At the PBEsol level, the (100) surface of Li2RaSnSe4 [I-42m] (7.1 Å film) shows an electron affinity of 3.90 eV.
According to r2SCAN, Ba3CaMg4 [P4/mmm] has an a of 4.271 Å and a c-axis length of 17.15 Å.
According to r²SCAN+rVV10, Pb4SnSeTe4(11-20) [R-3m] (4.5 Å film) has a theoretical minimum direct band gap of 1.361 eV.
At the PBEsol level, Ca replacing K (CaK) in CsKO2 [C2/c] (1 in 8) shows a substitution energy of -0.55 eV.
At the HSE06 level, Tl2ZrSe3(010) [P2_1/m] (4.0 Å film) shows an ionization energy of 5.95 eV.
According to PBEsol, NaB6C [Amm2] has a V/N of 8.0 Å³ per atom.
According to PBEsol, Cu4Ge2SeS5 [P1] has a V/N of 18.4 Å³ per atom.
According to PBEsol, Rh6CuAl5(010) [Cmmm] (6.3 Å film) has a WF of 4.93 eV.